Computed values

corundum (Al2O3), C_O–N_O complex, charge 0, spin 1/2, about C1 symmetry, nucleus: Al with 5 O at 1.86 to 2.02 Å and 1 C at 1.94 Å, 1.94 Å from the atom with the most spin
functional: PBEsol on HSE06 geometries
quadrupole coupling eQVzz/h of ²⁷Al: -12.7 MHz
net spin on the atom (in its Voronoi cell): 0.007 electrons